Computed values

Crystal & Space group & System & Functional & Remark & Result \\
\hline
monoclinic (P21/c) HfO2 with Al on 6.25% of the cation sites, compensating vacancies on 1.56% of the O sites and uncompensated vacancies on 3.12% of the O sites & - & stress-free, one quasi-random Hf30Al2O61 cell & PBEsol & not checked against measurements & mean strain-clamped static permittivity, electronic plus ionic 18.0; average high-frequency dielectric constant ε$_∞$ 5.23; lowest eigenvalue of the clamped static dielectric tensor 15.0; intermediate principal value of the clamped static dielectric tensor 18.5; largest principal static relative permittivity ε^S 20.5 \\
ruthenium aluminide & Pm$\bar{3}$m, #221 & freestanding NW (wire axis ∥ [110], D = 0.98 nm), 24 atoms per repeat, as Al12Ru12 & r2SCAN & not checked against measurements; magnetic here, unlike the bulk, perhaps spuriously & per-atom excess energy E$_{exc}$ vs. bulk (0 K) 0.922 eV atom⁻¹; excess energy normalized by the nominal surface area at 0 K 2.73 J/m² \\
bare W(110) & - & reaction [C5H4N]* + HfCp2Me2 → Me* + [C5H4N]Hf(C5H5)2Me* (HfCp2Me2 = bis(cyclopentadienyl)dimethylhafnium) at a full inhibitor layer of pyridine (bound by pyridine → C5H4N* + ½ H2; 4.7 per nm²), 1.48 nm² cell & optB88-vdW//r²SCAN+rVV10 & not checked against measurements; a higher saddle may lie on the way; from a constrained structure, not a true saddle & TS energy relative to separated reactants 2.07 eV; transition-state energy relative to the adsorbed state 2.89 eV \\
a-SiN:H ([H] = 20 at.%, cell composition Si$_{44}$N$_{62}$H$_{26}$) & - & reaction Si-N + H2O → Si-OH + H-N of one molecule with one Si-N bond, at one 1.8 Å bond picked as typical, with the attacked Si bonded to 4 N, and the leaving N to 3 Si at angles of 113° and 140° to the bond & PBE0-D3(BJ) on r²SCAN+rVV10 geometries & not checked against measurements; the glass is a bond-switching model; includes a lasting rearrangement of the glass & encounter complex energy relative to the infinitely separated molecule and glass -0.32 eV \\
bare Cu(111) surface & - & reaction Hf(NMe2)4 → Hf(NMe2)3* + NMe2* (Hf(NMe2)4 = tetrakis(dimethylamido)hafnium) at a full inhibitor layer of 1,3-dimethylimidazol-2-ylidene (bound by IMe → C5H7N2* + ½ H2; 3.4 per nm²), 1.48 nm² cell, gas at 10 Pa & transition-state theory on rev-vdW-DF2//r²SCAN+rVV10 & not checked against measurements; from a constrained structure, not a true saddle; the inhibitors move aside, over an unknown barrier; with estimated vibrations & common logarithm of the forward reaction rate coefficient (per second, from the adsorbed state) at 250 °C -27.2 \\
gas-phase dissociative electron attachment e⁻ + HfEtCl2 → HfEtCl⁻ + Cl & - & - & B2GP-PLYP-D3(BJ)//ωB97X-D3(BJ) & not checked against measurements & thermodynamic threshold energy at 0 K 4.45 eV \\
In-Ga-Zn oxide (amorphous, 1:1:2 metal atomic ratio) & - & Ga atom (neighbours O at 1.77, 1.78 and 1.83 Å; nearest metal Ga at 2.90 Å; 2.96 Å from the defect) at an O vacancy (charge +2; the missing O was bonded to 1 In, 1 Ga and 2 Zn; nearest metals Zn at 2.4 Å, In at 2.5 Å, Zn at 2.7 Å, Zn at 2.9 Å and Ga at 3.0 Å) & r2SCAN & such values missed their lab check; a learned potential made the glass; includes a lasting rearrangement of the glass & ⁷¹Ga NMR quadrupolar coupling parameter C_Q 61.9 MHz; quadrupolar asymmetry parameter η$_Q$ 0.28 \\
α-Ga2O3 & R-3c & vacancy on Ga's site, charge -3, no free-carrier scattering, 1e20 defects/cm³ & r²SCAN + T-matrix and Boltzmann transport & this method missed its lab check on dopants that give free carriers; the defect's scattering is probably a little low; the change in the bonds probably reaches beyond the atoms calculated; a lower structure may have been missed; this charge state may not be the stable one & mean phonon relaxation rate due to defect scattering at 1.5 THz 3.1 ns⁻¹; mean phonon relaxation rate due to defect scattering at 2 THz 9.7 ns⁻¹; mean phonon relaxation rate due to defect scattering at 3 THz 81 ns⁻¹; mean phonon relaxation rate due to defect scattering at 4 THz 130 ns⁻¹; mean phonon relaxation rate due to defect scattering at 6 THz 130 ns⁻¹; mean phonon relaxation rate due to defect scattering at 8 THz 200 ns⁻¹ \\
bare Ru(0001) surface & - & reaction Ru(dmbd)(CO)3 → Ru(dmbd)(CO)3* (between the inhibitors; Ru(dmbd)(CO)3 = tricarbonyl(2,3-dimethylbutadiene)ruthenium) at a full inhibitor layer of (dimethylamino)trimethylsilane (bound by SiMe3(NMe2) → SiC5H14N* + ½ H2; 1.9 per nm²), 1.57 nm² cell & optB88-vdW//r²SCAN+rVV10 & not checked against measurements; the inhibitors move aside, over an unknown barrier; the top may be a constrained point on the way into the layer & TS energy relative to separated reactants 0.41 eV; transition-state energy relative to the adsorbed state 1.07 eV \\
elementary step Al(CH$_3$)$_2$F* + * → Al(CH$_3$)$_2$* + F* on Rh(211) & - & - & optB88-vdW//rev-vdW-DF2 & the same calculation in rev-vdW-DF2 missed its lab check; the barrier may be far too high, as the path may not begin at the reactant's lowest pose & forward activation barrier from the adsorbed reactant 1.28 eV; apparent activation barrier, referenced to the gas-phase reactant -1.00 eV \\
gaseous PHMe2 & - & name: dimethylphosphine & r²SCAN-D4//ωB97X-D3(BJ) & this method's mean absolute error is over its lab check's limit & IE_v 8.79 eV \\
SiH$_3$(NiPr$_2$) on clean InP(110) & - & coverage 0.68 per nm², intact & HSE06-D3//r²SCAN+rVV10 & the same calculation in r2SCAN+rVV10 missed its lab check & E$_{ads}$ (negative for stable adsorption) -1.04 eV \\
shorted capacitor of polar (Pca21) Hf0.5Zr0.5O2 (001) on Ti-ended TiN(111) and under W(110) & - & 8 cation planes thick, ordered alloy, rock-salt TiN and bcc W strained to fit the film, abrupt single-domain model, polarization counted from cubic fluorite, polarized away from the top interface & r²SCAN+rVV10 & not checked against measurements; the film became distorted at an interface & bulk-normalized out-of-plane polarization at the film's midplane 82 % \\
the gas-phase reaction V(NtBu)Cl3 → V(NtBu)Cl2 + Cl & - & - & a collision-limit estimate on CCSD(T)//PBE0-D3(BJ) & not checked against measurements & upper limit of log10 k∞ (k∞ in s⁻¹) at 200 °C -19.7; upper limit of log10 k∞ (k∞ in s⁻¹) at 300 °C -13.1; upper limit of log10 k∞ (k∞ in s⁻¹) at 400 °C -8.5 \\
zinc-blende aluminum arsenide & - & O on the As site ($\mathrm{O_{As}}$), charge +1, O relaxed off the site, no free-carrier scattering, 1e20 defects/cm³ & HSE06 (partly with r²SCAN force constants) + T-matrix and Boltzmann transport & the same calculation in r2SCAN missed its lab check on dopants that give free carriers & lattice thermal conductivity at room temperature with defect scattering from the mass difference only 60.0 W/mK \\
regular C-C bond with added H near the interface of SiO2 on the polar faces of 4H-SiC (model 4) & - & 1.1 Å into the 4H-SiC from interface 1, the Si face, (0001), of 4H-SiC against SiO2 & r2SCAN & one site in one model; the passivant doesn't stay bonded at the defect; the defect moves or rebonds away from this site; not checked against measurements & ΔE$_r$ for passivation at E$_F$ = (E$_c$ + E$_v$)/2 of 4H-SiC (atoms exchanged with H$_2$ molecules, negative = exothermic) 0.72 eV \\
cyclo[CH(SiCl$_3$)CHCHCHCH](ads) → Cp(ads) + SiCl$_3$(ads) on the Si-terminated (111) surface of C54-TiSi$_2$ & - & - & rev-vdW-DF2 & this method missed its lab check; a lower path, on which other bonds change too, may exist & forward activation barrier from the adsorbed reactant 1.11 eV; apparent activation barrier, referenced to the gas-phase reactant 0.33 eV \\
an adlayer of atomic Al on Al/Ir-terminated IrAl(110) & - & 1.02 nm² cell & rev-vdW-DF2 & lies above a mixture of thinner and denser layers in rev-vdW-DF2 & WF at 5.9 per nm² 4.51 eV; average Bader charge per adsorbate at a coverage of 5.9 nm⁻² 0.91 e; WF at 7.8 per nm² 4.51 eV; average Bader charge per adsorbate at a coverage of 7.8 nm⁻² 0.69 e \\
amorphous SiO$_2$ bearing 1.4 free OH groups per nm² & - & top Si atom (originally bonded to 4 O) carrying 1 acnac (the surface has 1 H on its O atoms; acnac = 4-iminopent-2-en-2-olate), 1.45 nm² cell & r²SCAN+rVV10 & a state may be metastable; one patch of a glass that a learned potential made; the site is in a strained three-membered ring; the surface is metastable, as it has a lower form & Si Bader charge 3.33 e; net Bader charge of all ligands -0.78 e; outward shift of the Si atom -0.05 Å; length of the shortest bond between Si and a surface atom 1.68 Å; N$_b$(Si–surface), remaining 2 \\
hydrogen interstitial defect in a-Ga-Zn-O, Ga/Zn = 1/5 & - & 150-atom sample no. 5 & HSE06 + transition-state theory with r²SCAN prefactors & a learned potential made the glass; the activation energy is too high, to judge by measurements & log₁₀ D$_{eff}$ (cm² s⁻¹) at 100 °C, accounting for trapping in charge state -1, with the Fermi level at the conduction-band minimum -18.2; log₁₀ D$_{eff}$ (cm² s⁻¹) at 200 °C, accounting for trapping in charge state -1, with the Fermi level at the conduction-band minimum -14.4; log₁₀ D$_{eff}$ (cm² s⁻¹) at 300 °C, accounting for trapping in charge state -1, with the Fermi level at the conduction-band minimum -11.9; log₁₀ D$_{eff}$ (cm² s⁻¹) at 400 °C, accounting for trapping in charge state -1, with the Fermi level at the conduction-band minimum -10.1 \\
In-Ga-Zn oxide (amorphous, 1:3:6 metal atomic ratio) & - & O atom (bonded to 1 In, 1 Ga and 2 Zn at 1.93 to 2.12 Å), defect-free, quenched sample 4 & r²SCAN with semicore states & such values missed their lab check; a learned potential made the glass & ¹⁷O NMR quadrupolar coupling parameter C_Q -1.71 MHz \\
diamond cubic silicon & Fd$\bar{3}$m, #227 & N-N pair ($\mathrm{N_{i}}$–$\mathrm{N_{Si}}$), charge 0, C2 symmetry, local vibrational mode: the 4th highest of 4, shared by the defect's N and N & r2SCAN & - & ω$_{harm}$ 723 cm-1; harmonic frequency with ¹⁵N substituted for ¹⁴N at both N atoms of the defect 704 cm-1; harmonic frequency with one ²⁸Si atom 1.77 Å from the defect's N replaced by ³⁰Si 720 cm-1 \\
solid Co(C8H12P)(C8H12) (C8H12P has SMILES Cc1[p-]c(C)c(C)c1C, C8H12 has SMILES CC1=C(C)C(C)=C1C) & - & molecular crystal, space group P21/c, 4 formula units per primitive cell & rev-vdW-DF2 & - & average Co–P bond length 2.273 Å; average Co–C bond length 2.021 Å; closest intermolecular C···H contact 2.51 Å; closest intermolecular P···H contact 3.04 Å; shortest nonbonded H...H distance between molecules 2.41 Å \\
amorphous InGaZnO$_4$ generated with a cooling rate of 270 K/ps & - & O atom (bonded to 2 In and 1 Zn; 3.91 Å from the defect) at interstitial H (charge -1; as a hydroxyl; nearest metals Zn at 2.4 Å, Zn at 2.5 Å, In at 2.7 Å, In at 2.8 Å and Ga at 3.2 Å) & LAK on r²SCAN geometries & such values missed their lab check; a learned potential made the glass; metals trap two of the electrons, and in HSE06 such forms are almost never as stable as charge +1 & ¹⁷O NMR quadrupolar coupling parameter C_Q 3.55 MHz \\
F at the bcc Mo Σ19 (116)[1$\bar{1}$0] symmetric tilt boundary & - & one solute atom per 0.61 nm² & r2SCAN & not checked against measurements & surface segregation energy from a substitutional site in bulk Mo, solute at its most stable site on either fracture surface (negative if bound) -5.72 eV \\
aqueous equilibrium [WO2(O2)(OH)]⁻ + H2O2 ⇌ [WO(O2)2(OH)(H2O)]⁻ & - & ligand, in any protonation state: peroxide & r²SCAN-D4/SMD//B3LYP-D4 with no outer waters & not checked against measurements, and ωB97M-V/SMD's mean absolute error on binding constants is 8.1 log units & base-10 logarithm of the equilibrium constant at 25 °C 6.8 \\
4H-silicon carbide & - & Cl on the C site ($\mathrm{Cl_{C}}$), 4H polytype, charge +3, on the C site with 4 Si at 1.89 Å, atom: C with 4 Si at 1.82 to 1.91 Å, 3.2 Å from the defect & r2SCAN & - & ground-state Bader charge of C -2.72 e; defect-induced change in the Bader charge on carbon 0.01 e \\
In-Ga-Zn oxide (amorphous, 5:1:3 metal atomic ratio) & - & Zn atom (bonded to 4 O; 2.55 Å from the defect) at an O vacancy holding two H (charge +2; as one H on metal and a hydroxyl; the missing O was bonded to 3 In and 1 Ga; nearest metals Ga at 1.8 Å, In at 2.3 Å, In at 2.3 Å, In at 2.3 Å and In at 3.5 Å) & HSE06 on r²SCAN geometries & such values missed their lab check; a learned potential made the glass & ⁶⁷Zn quadrupolar coupling constant C_Q 36.7 MHz \\
an isolated pair of neutral B and Ta atoms & - & lowest electronic state found, relative to the separate atoms & scalar-relativistic ωB97M-V & not checked against measurements; lacks spin-orbit coupling, which matters here & interatomic potential at 0.7 Å 186.5 eV; interatomic potential at 0.8 Å 110.0 eV; interatomic potential at 0.9 Å 65.21 eV; interatomic potential at 1 Å 39.00 eV; interatomic potential at 1.1 Å 23.32 eV; interatomic potential at 1.2 Å 13.63 eV \\
zircon-type ZrSiO$_4$ & - & O vacancy defect ($\mathrm{v_{O}}$), charge -1, spin 1/2, about Cs symmetry, nucleus: O with 1 Si at 1.68 Å and 2 Zr at 2.16 to 2.21 Å, 4.36 Å from the atom with the most spin & HSE06 & - & isotropic part of the ¹⁷O hyperfine tensor 2.78 MHz; anisotropic ¹⁷O hyperfine coupling constant b (A∥ = a + 2b) 0.38 MHz; ¹⁷O quadrupole coupling constant -2.61 MHz; electric field gradient asymmetry parameter 0.80; spin density integrated over the atom's Voronoi cell 0.000 electrons; N$_p$↑ − N$_p$↓ in the atom's PAW sphere -0.001 electrons \\
iridium monosilicide & Pnma, #62 & suspended (100)-oriented film, 0.83 nm in thickness,, 9 atomic layers, both faces Si-terminated and cut 1.00 Å above the next Ir layer, 300 K, current along [010] & r2SCAN & not checked against measurements & ballistic electrical conductance per unit transverse length 6.04 G₀/nm; conductance per unit cross-section in the ballistic limit 0.562 ×10¹⁵ S/m²; Sharvin conductance per unit area relative to the bulk value 0.826; fraction of bulk conductivity at the same constant scattering time 0.568 \\
aqueous [MnF5(H2O)]²⁻ & - & octahedral, quintet & B3LYP-D4/C-PCM with 12 explicit outer waters & - & average Mn–F bond length 1.925 Å; d$_{avg}$(Mn–OH₂) 2.324 Å; count of donated hydrogen bonds to outer-sphere water 1; number of hydrogen bonds accepted from outer-sphere water molecules 8 \\